First-principles data

r2SCAN+rVV10 run on lithium niobium iodide (Li2NbI6) (R-3) finished: magnetic moment on the niobium atom = 0.80 μB